DFT results

Fe2Co2Ge, (0001)-oriented slab, about 12 Å thick, orientation given in the ordered crystal's axes, with nickel in place of the outermost iron
functional: LDA
net magnetic moment μ: 1.11 Bohr magnetons per atom

hexagonal iron germanide (10-11) surface, 10.6 Å slab
functional: LDA
net magnetic moment μ: 0.63 Bohr magnetons per atom

LaVO3, (100) film, about 8 Å thick, with Se for the outermost O
functional: HSEsol
net magnetic moment μ: 0.40 Bohr magnetons per atom

CrSeI (P21/m)
functional: rVV10
net magnetic moment μ: 1.00 Bohr magnetons per atom

Pt4NiAu (P4/mmm), (110) surface, 7.8 Å film
functional: HSEsol
net magnetic moment μ: 0.34 Bohr magnetons per atom

RbUAuTe3 (Cmcm)
functional: LDA
net magnetic moment μ: 0.33 Bohr magnetons per atom

Mn6Fe2Co (Immm)
functional: PBEsol
net magnetic moment μ: 1.33 Bohr magnetons per atom

LiNbFeSn (F-43m), (110) surface, 4.3 Å film
functional: PBEsol
remark: doubtful
net magnetic moment μ: 0.49 Bohr magnetons per atom

Zr3Mn3Ge2Si, (10-10)-oriented slab, about 11 Å thick, orientation given in the ordered crystal's axes, with tin in place of the outermost germanium
functional: r2SCAN
net magnetic moment μ: 0.82 Bohr magnetons per atom

Fe2Co3, (0001)-oriented slab, ~10 Å thick ({111} of the parent cubic lattice), outermost Fe replaced by Mn
functional: r2SCAN
net magnetic moment μ: 2.47 Bohr magnetons per atom

Mn2Co4AlSn (C2/m)
functional: HSE06
net magnetic moment μ: 1.84 Bohr magnetons per atom

CuNiO2, (100)-oriented slab, about 7 Å thick, orientation given in the ordered crystal's axes, with silver in place of the outermost copper
functional: PBEsol
net magnetic moment μ: 0.06 Bohr magnetons per atom

Gd2CoAl4Ge2 (1 0 1) surface (I4/mmm), 8.0 Å slab
functional: vdW-DF2
net magnetic moment μ: 1.60 Bohr magnetons per atom

Mn2TiS4 (Cm)
functional: r2SCAN
net magnetic moment μ: 1.42 Bohr magnetons per atom

NiPt, (001)-oriented slab, approximately 8 Å thick, with Co on the outermost Ni sites
functional: PBEsol
net magnetic moment μ: 0.89 Bohr magnetons per atom

NiAgCu5 (11-20) surface (R3m), 6.5 Å slab
functional: WC
net magnetic moment μ: 0.06 Bohr magnetons per atom